DFT results

Ca2RuZn3 in #166
functional: PET-MAD-S 1.6 (machine-learned potential)
K_0: 74 GPa

LiNbIrIn in F-43m
functional: BLYP
K_0: 144 GPa

Li4Si2SeS5 in P1
functional: SevenNet-l3i5 (machine-learned potential)
K_0: 28 GPa

NiNbAl2 in P4/mmm
functional: PET-OMat-S (machine-learned potential)
K_0: 145 GPa

TiRhAg in #15
functional: HSE06
K_0: 172 GPa

CaGaN in #129
functional: PET-OMAD-S (machine-learned potential)
K_0: 84 GPa

BaSrTe2O6 in R-3
functional: PBEsol
K_0: 50 GPa

WRuCoNi in #47
functional: PBEsol
K_0: 301 GPa

Y2Ni2Te in #187
functional: SevenNet-0 (machine-learned potential)
K_0: 66 GPa

ordered Sc0.5Ga0.25Al0.25N in #82
functional: PET-OMat-S (machine-learned potential)
K_0: 155 GPa

ReTe2 in #194
functional: optB88-vdW
K_0: 40 GPa

CaZrBi2 in #166
functional: HSE06
K_0: 53 GPa

TaRuCoMg in #216
functional: PET-OMat-S (machine-learned potential)
K_0: 186 GPa

CoNiRu4 in #123
functional: PBEsol
K_0: 303 GPa

ordered Mg0.75Hg0.25S0.5Se0.5 in #25
functional: PET-OMAD-S (machine-learned potential)
K_0: 51 GPa

C15 ZrCo2 in #227
functional: PBEsol
K_0: 207 GPa
experiment: bulk modulus = 153 GPa